{"compound": "BVO4", "space_group": "I4_1/amd", "method": "DFT-LDA", "volume per atom [Å^3/atom]": 7.7}
{"compound": "SiGe", "space_group": "P-6m2", "method": "r²SCAN", "lowest q = 0 optical phonon frequency ν_opt (minus sign if imaginary) [cm^-1]": 57.10, "directionally averaged lattice thermal conductivity κL at 300 K [W/(m·K)]": 45.84, "phonon thermal conductivity perpendicular to the c-axis at 300 K [W/(m·K)]": 55.32, "c-axis component of the lattice thermal conductivity tensor at 300 K [W/(m·K)]": 26.87, "directionally averaged lattice thermal conductivity at 300 K without isotope scattering [W/(m·K)]": 50.99}
{"compound": "SrS3", "space_group": "P-42_1m", "method": "r2SCAN+D3(BJ)", "ΔHf [eV per atom]": -1.33}
{"compound": "Ga4PSb3", "space_group": "Cm", "system": "under biaxial strain of -1.6% in the (001) plane", "method": "CHGNet 0.3.0 (machine-learned potential)", "strain energy [meV atom⁻¹]": 1.747, "average in-plane stress (σxx + σyy)/2 (tensile > 0) [GPa]": -0.659}
{"compound": "Sr2Rh3Al", "space_group": "R-3m", "method": "PET-OMat-S (machine-learned potential)", "volume per atom [Å^3/atom]": 19.7}
{"compound": "In2Al2PSb2As", "space_group": "C2", "method": "r²SCAN", "CBM effective mass [m_0]": 0.10}
{"compound": "In3TePS", "space_group": "P3m1", "method": "r²SCAN", "electron-phonon resistivity at 300 K [μΩ-cm]": 26.1}
{"compound": "Sc2InAlN4", "space_group": "P3m1", "system": "at a pressure of 8 GPa", "method": "r²SCAN", "lowest q = 0 optical phonon frequency ν_opt (minus sign if imaginary) [cm^-1]": 135.0, "directionally averaged lattice thermal conductivity κL at 300 K [W/(m·K)]": 23.15, "phonon thermal conductivity perpendicular to the c-axis at 300 K [W/(m·K)]": 20.49, "c-axis component of the lattice thermal conductivity tensor at 300 K [W/(m·K)]": 28.48, "directionally averaged lattice thermal conductivity at 300 K without isotope scattering [W/(m·K)]": 23.18}
{"compound": "Ca6ZrO8", "space_group": "Fm-3m", "method": "HSE", "calculated min. direct gap [eV]": 5.773}
{"compound": "3R-TaS2", "space_group": "R3m", "system": "under biaxial strain of -1% in the (0001) plane", "method": "r2SCAN+D3(BJ)", "strain perpendicular to the (0001) plane [%]": 0.219}
{"compound": "Cd3HgZn2Te5Se", "space_group": "Cm", "method": "GGA-PBEsol", "polycrystalline longitudinal sound velocity [km/s]": 3.307, "transverse elastic wave velocity in the polycrystal [km/s]": 1.649, "elastic Debye temperature θD [K]": 175.4}
{"compound": "PbSbO2I", "space_group": "P2_1/m", "method": "AM05", "volume per atom [Å^3/atom]": 24.0}
{"compound": "SrCaAu2", "space_group": "Amm2", "method": "PET-OMat-S (machine-learned potential)", "lowest q = 0 optical phonon frequency ν_opt (minus sign if imaginary) [cm^-1]": 55.32}
{"compound": "In5AlP4As2", "space_group": "P3m1", "method": "HSE", "calculated min. direct gap [eV]": 1.251}
{"compound": "TiCo2Ge", "space_group": "Fm-3m", "system": "under biaxial strain of +2% in the (110) plane", "method": "vdW-DF-cx", "DOS within ~0.2 eV of EF [states/eV per atom]": 0.672, "Fermi velocity averaged over the Fermi surface [10⁵ m/s]": 1.977, "spin polarisation in the vicinity of the Fermi level [%]": -10.38, "maximum local spin moment [μ_B]": 0.872}
{"compound": "cubic perovskite BaMoO3", "space_group": "Pm-3m", "method": "MS0", "DOS within ~0.4 eV of EF [states/eV per atom]": 0.400}
{"compound": "CuMnAs", "space_group": "P4/nmm", "system": "(001) plane strained biaxially by -3%, remaining dimensions unchanged", "method": "PBEsol+SOC", "remark": "not the ground state", "net magnetic moment μ [μB/atom]": 0.75}
{"compound": "TaNbCS2", "space_group": "C2/m", "system": "with the lattice vectors of TaNbCSe2", "method": "r2SCAN+D3(BJ)", "lowest q = 0 optical phonon frequency ν_opt (minus sign if imaginary) [cm^-1]": 96.87}
{"compound": "Al2NP", "space_group": "P3m1", "method": "PET-MAD-S 1.6 (machine-learned potential)", "volume per atom [Å^3/atom]": 14.9}
{"compound": "InGa2P3", "space_group": "P3m1", "system": "under biaxial strain of +0.8% in the (0001) plane", "method": "PET-MAD-S 1.6+D3(BJ) (machine-learned potential)", "strain energy [meV atom⁻¹]": 1.412, "average in-plane stress (σxx + σyy)/2 (tensile > 0) [GPa]": 1.285}
{"compound": "WTiSi2", "space_group": "P4mm", "system": "with the lattice vectors of WMoSi2", "method": "r²SCAN", "DOS within ~0.2 eV of EF [states/eV per atom]": 0.447, "Fermi velocity averaged over the Fermi surface [10⁵ m/s]": 5.322, "intraband plasma frequency ωp (isotropic average) [eV]": 5.120, "unscreened plasma energy in the basal plane [eV]": 5.858, "unscreened plasma frequency along c [eV]": 3.168, "(ρλ)_avg over directions [10⁻¹⁶ Ω m²]": 10.96}
{"compound": "Mn2CdZnO4", "space_group": "I-42m", "method": "GGA-PBEsol", "remark": "not the ground state", "volume per atom [Å^3/atom]": 13.3}
{"compound": "Hf3Ir6Zn2Ga", "space_group": "Immm", "method": "vdW-DF-cx", "DOS within ~0.4 eV of EF [states/eV per atom]": 0.285}
{"compound": "BiSbSeTe2", "space_group": "P2/m", "method": "r2SCAN+rVV10", "remark": "doubtful: it includes the strain energy of another functional's geometry", "mixing enthalpy with respect to R-3m Sb2SeTe2 and R-3m Bi2SeTe2 [meV atom⁻¹]": 2.301}
{"compound": "MgZnTe2", "space_group": "I-42d", "system": "under biaxial strain of +1% in the (110) plane", "method": "DFT-LDA", "calculated band-gap energy [eV]": 1.73}
{"compound": "InAl2As3", "space_group": "I-4m2", "system": "with the lattice vectors of InAl2P3", "method": "HSE", "calculated min. direct gap [eV]": 2.185}
{"compound": "K2CdCl2Br2", "space_group": "I4/mmm", "system": "with the lattice vectors of Rb2CdCl2Br2", "method": "HSE", "calculated min. direct gap [eV]": 4.135}
{"compound": "SrPb2O2I2", "space_group": "C2/m", "method": "vdW-DF-cx", "bulk modulus B [GPa]": 26}
{"compound": "KNaSr2Br6", "space_group": "R3", "method": "GGA-PBEsol", "ΔHf [eV per atom]": -2.05}
{"compound": "Ag4LiI5", "space_group": "R-3m", "method": "HISS+SOC", "volume per atom [Å^3/atom]": 28.8}
{"compound": "Ti2TaW5", "space_group": "C2/m", "system": "+4.5% biaxial strain in the (001) plane", "method": "EAM (force field)", "strain energy [meV atom⁻¹]": 74.53, "average in-plane stress (σxx + σyy)/2 (tensile > 0) [GPa]": 14.96}
{"compound": "MgZn3Te4", "space_group": "P3m1", "method": "HSE", "volume per atom [Å^3/atom]": 30.2}